With DD-RSH-CAM with spin-orbit coupling, we obtain for CsCd4As3 [P4/mmm] a calculated DD-RSH-CAM Eg(min. direct) − Eg(fundamental) of 0.00 eV.

With DD-RSH-CAM with spin-orbit coupling, we obtain for Ga4SiO8 [C2/m] a calculated DD-RSH-CAM Eg(min. direct) − Eg(fundamental) of 0.02 eV.

Calculations on PbFCl-type zirconium oxide sulfide with DD-RSH-CAM with spin-orbit coupling yield a calculated DD-RSH-CAM Eg(min. direct) − Eg(fundamental) of 0.00 eV.

With DD-RSH-CAM with spin-orbit coupling, we obtain for K2In2B2P4O16(OH)2 [P-1] a calculated DD-RSH-CAM Eg(min. direct) − Eg(fundamental) of 0.00 eV.

With DD-RSH-CAM with spin-orbit coupling, we obtain for SnGeSe2 [Pmc21] a calculated DD-RSH-CAM Eg(min. direct) − Eg(fundamental) of 0.32 eV.

Calculations on spinel MgRh2O4 [Fd-3m] with DD-RSH-CAM with spin-orbit coupling yield a calculated DD-RSH-CAM Eg(min. direct) − Eg(fundamental) of 0.00 eV.

With DD-RSH-CAM with spin-orbit coupling, we obtain for ScSbS3 [Pnma] a calculated DD-RSH-CAM Eg(min. direct) − Eg(fundamental) of 0.07 eV.

With DD-RSH-CAM with spin-orbit coupling, we obtain for ZnBeSe2 [I-42d] a calculated DD-RSH-CAM Eg(min. direct) − Eg(fundamental) of 0.00 eV.

Calculations on ilmenite-type zinc metagermanate with DD-RSH-CAM with spin-orbit coupling yield a calculated DD-RSH-CAM Eg(min. direct) − Eg(fundamental) of 0.21 eV.

Calculations on RuMo2Se4 [P-1] with DD-RSH-CAM with spin-orbit coupling yield a calculated DD-RSH-CAM Eg(min. direct) − Eg(fundamental) of 0.00 eV.

Calculations on Sc2MoO6 [P321] with DD-RSH-CAM with spin-orbit coupling yield a calculated DD-RSH-CAM Eg(min. direct) − Eg(fundamental) of 0.13 eV.

Calculations on lanthanum gallium garnet (La3Ga5O12) [Ia-3d] with DD-RSH-CAM with spin-orbit coupling yield a calculated DD-RSH-CAM Eg(min. direct) − Eg(fundamental) of 0.00 eV.

With DD-RSH-CAM with spin-orbit coupling, we obtain for alpha-bismuth orthotantalate a calculated DD-RSH-CAM Eg(min. direct) − Eg(fundamental) of 0.05 eV.

With DD-RSH-CAM with spin-orbit coupling, we obtain for KAg2SbS4 [I-42m] a calculated DD-RSH-CAM Eg(min. direct) − Eg(fundamental) of 0.83 eV.

With DD-RSH-CAM, we obtain for sinoite (disilicon dinitride oxide) a calculated DD-RSH-CAM Eg(min. direct) − Eg(fundamental) of 0.00 eV.

With DD-RSH-CAM with spin-orbit coupling, we obtain for bismuth scandium oxide (BiScO3) [R3c] a calculated DD-RSH-CAM Eg(min. direct) − Eg(fundamental) of 0.04 eV.